Q: What does PET-OMat-S (machine-learned potential) give for B5N2P2As (R3m)?
A: The frequency of the lowest Γ-point optical mode (negative values denote imaginary frequencies) is 129.8 1/cm.

Q: What does Stillinger-Weber (force field) give for Hg7Se3Te4 (R3m)?
A: The bulk modulus B is 46 GPa.

Task: estimate the DFT-PBEsol result for Mg2Cd3HgS6 (P3m1).
Answer: mh* (harmonic average over directions) 0.361 m_0, G_Hill 17.28 GPa, isotropic Young's modulus in the Voigt–Reuss–Hill (VRH) scheme 47.26 GPa, elastic stiffness c11 89.44 GPa and elastic stiffness c12 48.66 GPa

Q: What does DFT-PBEsol give for Mo2RuAl (P4mm)?
A: The mean atomic volume is 14.5 A^3/atom.

Task: estimate the rVV10 result for MgVPO2F8 (Cm).
Answer: computed VBM–CBM gap 2.12 eV

Q: What does DFT-PBEsol give for SrBe2PAs (I4mm)?
A: The E_form is -0.67 eV atom⁻¹.

Task: estimate the DFT-PBEsol result for Zr2TiNi (P4/mmm).
Answer: density of states within about 0.2 eV of the Fermi energy 0.991 states/eV per atom, mean Fermi velocity ⟨vF⟩ 2.841 10⁵ m/s, G_Hill 43.32 GPa, isotropic Young's modulus in the Voigt–Reuss–Hill (VRH) scheme 116.5 GPa, elastic stiffness c11 199.0 GPa and elastic stiffness c12 76.78 GPa

Task: estimate the BEEF-vdW result for Ca2CuO3 (Immm).
Answer: E_form -2.25 eV atom⁻¹

Task: estimate the hybrid DFT (HSE06) result for Heusler Co2MnGa (Fm-3m) (+1.5% uniaxial strain along [111]).
Answer: density of states within about 0.2 eV of the Fermi energy 0.266 states/eV per atom, spin polarization near EF -6.31 % and largest on-site spin moment 4.014 μ_B
Experimentally, unstrained Co2MnGa (L21, Fm-3m) has an ordered moment of 3 μB (for Mn).

Q: What does rev-vdW-DF2 give for SnGeSi (C2/m)?
A: The density of states within about 0.2 eV of the Fermi energy is 0.027 states/eV per atom.

Task: estimate the DFT-PBEsol result for PbZn3Se2STe (Cm).
Answer: E_form -0.48 eV atom⁻¹

Task: estimate the DFT-PBEsol result for InAl4P3As2 (Imm2).
Answer: bulk modulus B 77 GPa

Q: What does hybrid DFT (HSE06) give for CaV2O6 (C2/m)?
A: The mean atomic volume is 15.1 A^3/atom.

Q: What does DFT-PBEsol give for La5C (R-3m)?
A: The bulk modulus B is 31 GPa.

Q: What does WC give for MgGa2GeO6 (R3)?
A: The E_form is -2.06 eV atom⁻¹.

Q: What does DFT-PBEsol give for Pt4Zn (I4/m)?
A: The E_form is -0.22 eV atom⁻¹.

Task: estimate the vdW-DF-C09 result for Cu2InAlO4 (P2/m).
Answer: mean atomic volume 11.9 A^3/atom

Task: estimate the DFT-PBEsol result for InGa5NPAs4 (Pmm2).
Answer: bulk modulus B 79 GPa

Q: What does MACE-MPA-0 (machine-learned potential) give for Li2GaBSe4 (I-4)?
A: The mean atomic volume is 21.3 A^3/atom.

Task: estimate the r2SCAN+SOC result for Sr2OIBr (Ima2) (-1.5% (100) biaxial strain).
Answer: mean atomic volume 29.6 A^3/atom

Q: What does r2SCAN+SOC give for CdHg2Zn2Se5 (I-4m2)?
A: The mean atomic volume is 26.4 A^3/atom.

Task: estimate the DFT (r2SCAN) result for YGaAl2N4 (Pmm2) (remark: without LO-TO splitting).
Answer: ω_max(Γ) 722 1/cm

Task: estimate the optB88-vdW result for half-Heusler NbIrSn.
Answer: E_form -0.47 eV atom⁻¹

Q: What does MACE-MPA-0 (machine-learned potential) give for ScO2 (P-1) (ε = +3% along [001], all other strain components zero) (remark: without LO-TO splitting)?
A: The ω_max(Γ) is 1004 1/cm.